{"formula": "cesium magnesium cadmium antimonide CsMg₃CdSb₃", "sg": "Pmm2, #25", "xc": "GGA-PBEsol", "mean electron mass [electron masses]": 0.22}
{"formula": "Ga2In2Se3Te3", "sg": "P2/m", "xc": "rVV10", "density of states within about 0.2 eV of the Fermi level [states/eV per atom]": 0.362, "shear modulus (Hill average) [GPa]": 15.56, "Young's modulus (Hill average) [GPa]": 41.08, "Poisson's ratio (Hill average)": 0.320}
{"formula": "Pb₅GeSe₃S₃", "sg": "P4/mmm, #123", "xc": "GGA-PBEsol", "shear modulus (Hill average) [GPa]": 30.86, "Young's modulus (Hill average) [GPa]": 78.38, "elastic constant C11 [GPa]": 99.22, "elastic constant C12 [GPa]": 60.68, "elastic constant C13 [GPa]": 13.12, "elastic constant C33 [GPa]": 138.9}
{"formula": "Ti6NbAl5", "sg": "Cmmm", "xc": "r²SCAN+rVV10+SOC", "energy of formation [eV per atom]": -0.4}
{"formula": "NbWS₂Se₂", "sg": "P-3m1, #164", "xc": "rVV10", "lowest optical phonon at the zone centre (negative if imaginary) [cm⁻¹]": 14.27}
{"formula": "Ba2EuSb2", "sg": "P-3m1", "xc": "r²SCAN", "elastic constant C44 [GPa]": 16.00, "largest spin moment on one atom [μB]": 6.617, "Poisson's ratio (Hill average)": 0.320, "longitudinal speed of sound in a polycrystal [km/s]": 2.857, "transverse speed of sound in a polycrystal [km/s]": 1.471, "elastic Debye temperature [K]": 140.8}
{"formula": "copper indium platinum oxide CuIn₂PtO₆", "sg": "R3, #146", "case": "on the lattice of CuBi2PtO6", "xc": "r²SCAN", "net moment [μB per atom]": 0.1}
{"formula": "3R-MoSe2", "sg": "R3m", "case": "-1% uniaxial strain along [0001]", "xc": "HSE06+D3", "volume [Å³ per atom]": 20}
{"formula": "calcium hafnium manganese oxide Ca₃HfMn₂O₉", "sg": "P-3m1, #164", "xc": "TASK", "net moment [μB per atom]": 0.0}
{"formula": "Mg-La-Sm-Cu compound Mg₂LaSmCu₄", "sg": "P-6m2, #187", "case": "+1% uniaxial strain along [0001]", "xc": "GGA-PBEsol", "lattice constant a [Å]": 4.552, "lattice constant c [Å]": 8.726, "density [g/cm³]": 6.279, "mean distance to the nearest neighbour [Å]": 2.754, "shortest distance from Sm to its first shell of neighbours [Å]": 2.836, "longest distance from Sm to its first shell of neighbours [Å]": 3.368}
{"formula": "V-Fe-Ir compound V₄FeIr₅", "sg": "P4/mmm, #123", "xc": "rMS-RPBEl", "net moment [μB per atom]": 0.3}
{"formula": "Pd-Al-Sn compound Pd₃Al₂Sn₃", "sg": "R-3m, #166", "xc": "rev-vdW-DF2", "density of states within about 0.2 eV of the Fermi level [states/eV per atom]": 0.362}
{"formula": "GeSc₂Te₄", "sg": "R-3m, #166", "xc": "rev-vdW-DF2", "calculated band gap [eV]": 0.0}
{"formula": "cobalt zirconium nitride CoZr₄N₅", "sg": "I4/m, #87", "case": "no spin", "xc": "r²SCAN", "lattice constant a [Å]": 7.131, "lattice constant c [Å]": 4.530, "density [g/cm³]": 7.120, "mean distance to the nearest neighbour [Å]": 2.208}
{"formula": "Ba-Cu-Zn compound BaCuZn₂", "sg": "R-3m, #166", "xc": "vdW-DF-C09", "volume [Å³ per atom]": 22}
{"formula": "Pd-Au-Ag compound PdAuAg₂", "sg": "P-3m1, #164", "xc": "TM", "volume [Å³ per atom]": 20}